Simulation summary

HSE06 hybrid DFT gives a neutral O self-interstitial in orthorhombic TaGaO4 [Pnc2] (24-atom supercell, referenced to the pure elements) (remark: doubtful: it includes the strain energy of another functional's geometry) an E_f of 1.98 eV.